Calculated properties

crystal  symmetry  case  theory  result
Sr2Au3Ge  R-3m  +1.5% biaxial strain in the (0001) plane  HSE  lowest optical phonon frequency at Γ (imaginary shown as negative) 33.92 cm⁻¹
CGeSi₆  Cm, #8  -  MACE-MPA-0 (machine-learned potential)  lowest optical phonon frequency at Γ (imaginary shown as negative) 101.7 cm⁻¹
TiWCu  P4/nmm, #129  -  PET-OMat-S (machine-learned potential)  lowest optical phonon frequency at Γ (imaginary shown as negative) 106.1 cm⁻¹
Rb₄AuI₃  Cmmm, #65  under 2 GPa  r²SCAN+D4  lowest optical phonon frequency at Γ (imaginary shown as negative) 14.24 cm⁻¹; mean clamped-ion dielectric constant 3.091; n_∞ (orientational average) 1.758
Sc4IrAu  P4/mmm  on the lattice of Ti4IrAu  HSE  lowest optical phonon frequency at Γ (imaginary shown as negative) 85.99 cm⁻¹
ZrMo₂O₈  C2/m, #12  -  rVV10  lowest optical phonon frequency at Γ (imaginary shown as negative) 66.32 cm⁻¹
KCl2  I4/mmm  -  r²SCAN  lowest optical phonon frequency at Γ (imaginary shown as negative) 36.56 cm⁻¹; mean clamped-ion dielectric constant 2.848; n_∞ (orientational average) 1.688; birefringence (n_e − n_o) 0.644
Cs₃RbNa₂As₂  P3m1, #156  -  HSE  lowest optical phonon frequency at Γ (imaginary shown as negative) 24.18 cm⁻¹
MgGeAs₂O₈  C2/m, #12  -  MACE-MPA-0+D3(BJ) (machine-learned potential)  lowest optical phonon frequency at Γ (imaginary shown as negative) 141.2 cm⁻¹
BaSrO4  Cmmm  -  DFT-LDA  lowest optical phonon frequency at Γ (imaginary shown as negative) -121.4 cm⁻¹; mean clamped-ion dielectric constant 3.576; n_∞ (orientational average) 1.891
Co₂NiAl  P4/mmm, #123  uniaxial strain ε = -2% along [110]  HSE  lowest optical phonon frequency at Γ (imaginary shown as negative) 174.1 cm⁻¹
LuScCu₂O₂Se₂  P4mm, #99  -  HSE  lowest optical phonon frequency at Γ (imaginary shown as negative) 38.68 cm⁻¹